{"compound": "α-quartz SiO2", "space_group": "P3221", "system": "C on O's site next to interstitial Na, charge -1, C1 symmetry, atom: the defect's C, with 3 Si as neighbours", "method": "DFT (r2SCAN)", "largest eigenvalue of the on-site force-constant matrix (all other atoms held fixed) [eV/Å²]": 48.2, "on-site force constant along the intermediate principal axis (all other atoms fixed) [eV/Å²]": 41.2, "self-force constant along the softest principal axis with the rest of the lattice frozen [eV/Å²]": 6.92}